First-principles data

Calculations on the reaction O-H* + O-Zr(C5H5)(NMe2)2* → (O)2Zr(C5H5)(NMe2)* + HNMe2 (later ligand exchange; following O-H* + ZrCp(NMe2)3 → O-Zr(C5H5)(NMe2)2* + HNMe2; the grafted Zr is bonded to one O of the surface) on amorphous SiO2 with 4.1 OH per nm² (1.45 nm² cell) with rev-vdW-DF2//r²SCAN+rVV10 (remark: r2SCAN+rVV10 missed its lab check on barriers; one patch of a glass that a learned potential made) yield an energy barrier of 0.38 eV, an Eb,rev referenced to the adsorbed products of 0.74 eV and an effective energy barrier including the desorption step (largest climb from any state to any later state) of 0.50 eV.
Calculations on Clᵢ in palladium monosilicide (PdSi) (Pnma, No. 62) with r²SCAN (remark: not checked against measurements; a host atom left its site as it relaxed) yield an E_f − E_f,min for Cl sites, Pd-rich limit bounded by zero native defect formation energy of 2.68 eV, an E_f − E_f,min for Cl sites, Si-rich limit bounded by zero native defect formation energy of 1.36 eV and a formation energy relative to the most stable Cl site, at the midpoint of the chemical potential range of 1.92 eV.
Calculations on a freestanding 0.77-nm-thick (100)-oriented thin film of iridium (Ir) (Fm3̄m, No. 225) (thickness: 4 atomic layers, top-side adsorbate: ordered Cl at 6.7 atoms/nm², temperature: 300 K, transport direction: [001]) with r²SCAN (remark: not checked against measurements) yield a width-normalized ballistic conductance of 14.8 G₀/nm, a Sharvin conductance per unit cross section GSh/A of 1.48 ×10¹⁵ S/m², a ballistic conductance per unit area relative to bulk of 0.734, a (σ/τ)/(σ/τ)_bulk at equal constant τ of 0.424 and a G_bal/G_bal,clean along the same crystal direction of 0.664.
Calculations on gaseous WMe3⁻ (anion of: trimethyltungsten) with ωB97M-V//ωB97X-D3(BJ) (remark: spin-contaminated) yield a multiplicity of the electronic ground state of 3.
Calculations on the gas-phase dissociation AcOMe → OAc + CH3 (parent molecule: methyl acetate) with B2GP-PLYP-D3(BJ)//ωB97X-D3(BJ) (remark: not checked against measurements) yield a bond dissociation energy D_0 of 3.61 eV.
Calculations on an O atom (bonded to 3 In and 1 Ga; 2.55 Å from the defect) at interstitial H (charge -1; as a hydroxyl; nearest metals Ga at 2.4 Å, In at 2.6 Å, In at 2.7 Å, In at 2.8 Å and In at 3.2 Å) in a-InGaZnO (In:Ga:Zn = 4:1:1) with HSE06 on r²SCAN geometries (remark: such values missed their lab check; a learned potential made the glass; metals trap two of the electrons, and in HSE06 such forms are almost never as stable as charge +1; includes a lasting rearrangement of the glass) yield a C_Q(¹⁷O) of 2.57 MHz.
With r²SCAN, we obtain for an O atom (bonded to 3 Ga at 1.84 to 1.92 Å) (the highest in coupling of 3 such) in amorphous Ga2O3 (defect-free, quenched sample 4) (remark: such values missed their lab check; a learned potential made the glass) a C_Q(¹⁷O) of 6.15 MHz and an asymmetry ηQ of the quadrupole coupling tensor of 0.36.
With a collision-limit estimate on PBE0-D3(BJ) with Lindemann falloff, we obtain for the gas-phase reaction Rh(EtCp)(cod) → Rh(cod) + EtCp (cod: 1,5-cyclooctadiene) (remark: not checked against measurements) a log10 of the upper limit to the rate constant in s⁻¹ at 300 °C in 100 Pa of N₂ of -13.0.